First-principles data

Calculations on Ge4SSeTe2 (space group R3m) with r2SCAN+rVV10 yield a calculated maximum bandgap in the neighbourhood of the Fermi energy of 0.415 eV and a calculated ε(lowest unoccupied) − ε(highest occupied) of 0.415 eV.
Calculations on a Hf dopant on a Nb site in NbVO5 (space group Pmn2_1, no. 31) (12.5% Hf) with GGA-PBEsol yield a calculated maximum bandgap in the neighbourhood of the Fermi energy of 1.600 eV and a calculated ε(lowest unoccupied) − ε(highest occupied) of 0.000 eV.
Calculations on a S dopant on a Bi site in LiBaBi (space group P6_3/mmc, no. 194) (1 in 8) with HSE yield a calculated maximum bandgap in the neighbourhood of the Fermi energy of 1.098 eV and a calculated ε(lowest unoccupied) − ε(highest occupied) of 0.000 eV.
With DD-r2SCANH, we obtain for an Ir dopant on a Ge site (site 5 of 6) in GeS2 (space group Pc, no. 7) (1 in 12) (remark: doubtful) a calculated maximum bandgap in the neighbourhood of the Fermi energy of 1.905 eV. Experimentally, undoped GeS2 (amorphous) has an optical gap of 3.07 eV (298 K, Tauc gap).